First-principles data

With DFT-r2SCAN, we obtain for TiP-type HfAs (P6_3/mmc, hexagonal) a color coordinate L* of 76, an a* coordinate in CIELAB color space of 0.00, a CIELAB b* of 13 and a C*_ab of 13. With r²SCAN+rVV10, we obtain for Ca4P (Pm-3m, cubic) a color coordinate L* of 64, an a* coordinate in CIELAB color space of 2, a CIELAB b* of -3 and a C*_ab of 3. Calculations on Ca2Ga (P-62m, hexagonal) with DFT-r2SCAN yield a color coordinate L* of 85, an a* coordinate in CIELAB color space of -1, a CIELAB b* of 18 and a C*_ab of 18. With DFT-r2SCAN, we obtain for CeCo4B (P6/mmm, hexagonal) a color coordinate L* of 81, an a* coordinate in CIELAB color space of 0.00, a CIELAB b* of 1 and a C*_ab of 1. Calculations on Sr2Zn5Si3 (P4mm, tetragonal) with DFT-r2SCAN yield a color coordinate L* of 75, an a* coordinate in CIELAB color space of 2, a CIELAB b* of -5 and a C*_ab of 5. Calculations on BaPd2AsP (I4/mmm, tetragonal) with DFT-r2SCAN yield a color coordinate L* of 69, an a* coordinate in CIELAB color space of -1, a CIELAB b* of 7 and a C*_ab of 7. Calculations on Hf2Co3Si (P6_3/mmc, hexagonal) with DFT-r2SCAN yield a color coordinate L* of 79, an a* coordinate in CIELAB color space of 3, a CIELAB b* of 2 and a C*_ab of 3. Calculations on Ba2Ru2Ge2C (C2/m, monoclinic) with DFT-r2SCAN yield a color coordinate L* of 68, an a* coordinate in CIELAB color space of 0.00, a CIELAB b* of -1 and a C*_ab of 1. Calculations on BaYSe2 (R3m) with r²SCAN+rVV10 yield a color coordinate L* of 36, an a* coordinate in CIELAB color space of 0.00, a CIELAB b* of -12 and a C*_ab of 12. With DFT-r2SCAN, we obtain for TiCuSi2 (P4/nmm, tetragonal) a color coordinate L* of 77, an a* coordinate in CIELAB color space of 3, a CIELAB b* of 2 and a C*_ab of 4. With DFT-r2SCAN, we obtain for Sc4Ir3Pt (R-3m) a color coordinate L* of 76, an a* coordinate in CIELAB color space of 4, a CIELAB b* of 27 and a C*_ab of 28. With DFT-r2SCAN, we obtain for Ca2MgPt2Sn3 (Cm, monoclinic) a color coordinate L* of 76, an a* coordinate in CIELAB color space of 2, a CIELAB b* of -1 and a C*_ab of 2. With DFT-r2SCAN, we obtain for TiPd6Al5 (Immm, orthorhombic) a color coordinate L* of 81, an a* coordinate in CIELAB color space of -2, a CIELAB b* of 11 and a C*_ab of 11. With DFT-r2SCAN, we obtain for Mg5Ga4Bi (P4/mmm, tetragonal) a color coordinate L* of 90, an a* coordinate in CIELAB color space of 15, a CIELAB b* of 10 and a C*_ab of 18. With DFT-r2SCAN, we obtain for Heusler Co2TiAl a color coordinate L* of 76, an a* coordinate in CIELAB color space of 0.00, a CIELAB b* of -4 and a C*_ab of 4. Calculations on BaRh6Ge3Si (P-6m2, hexagonal) with DFT-r2SCAN yield a color coordinate L* of 79, an a* coordinate in CIELAB color space of 0.00, a CIELAB b* of 6 and a C*_ab of 6. With DFT-r2SCAN, we obtain for Sc4C2SbSe (P-6m2, hexagonal) a color coordinate L* of 73, an a* coordinate in CIELAB color space of -8, a CIELAB b* of 4 and a C*_ab of 9. Calculations on Y4IrPd3 (P4/mmm, tetragonal) with DFT-r2SCAN yield a color coordinate L* of 75, an a* coordinate in CIELAB color space of 4, a CIELAB b* of 14 and a C*_ab of 15. With DFT-r2SCAN, we obtain for Ta3CoAl2C (Fd-3m, cubic) a color coordinate L* of 78, an a* coordinate in CIELAB color space of 1, a CIELAB b* of 5 and a C*_ab of 5. Calculations on MgNiIr2B (P4/mmm, tetragonal) with DFT-r2SCAN yield a color coordinate L* of 76, an a* coordinate in CIELAB color space of 1, a CIELAB b* of -1 and a C*_ab of 2. With DFT-r2SCAN, we obtain for La4ZnGaN (Cmcm, orthorhombic) a color coordinate L* of 78, an a* coordinate in CIELAB color space of -1, a CIELAB b* of 0.00 and a C*_ab of 1. With DFT-r2SCAN, we obtain for La2NiPt3Zn4 (P-4m2, tetragonal) a color coordinate L* of 78, an a* coordinate in CIELAB color space of 6, a CIELAB b* of 4 and a C*_ab of 7. With DFT-r2SCAN, we obtain for ScZrN2 (P4/mmm) a color coordinate L* of 82, an a* coordinate in CIELAB color space of 13, a CIELAB b* of 81 and a C*_ab of 82. Calculations on Y6BiSb2Te3 (C2/m, monoclinic) with r²SCAN+rVV10 yield a color coordinate L* of 62, an a* coordinate in CIELAB color space of -3, a CIELAB b* of -5 and a C*_ab of 6.